DFT results

- Co at the (114)[1-10] Σ9 STGB of bcc W, solute coverage 1.17 atoms/nm²: r²SCAN (remark: this method missed its lab check) impurity segregation energy at its preferred segregation site, relative to its preferred site in bulk tungsten (negative if bound) -1.30 eV